First-principles data

tungsten (No. 223), dissolved Au / r2SCAN (remark: this method missed its lab check on differences between solutes) / equilibrium activation enthalpy of vacancy-assisted diffusion, with its most stable site as the zero of energy 6.73 eV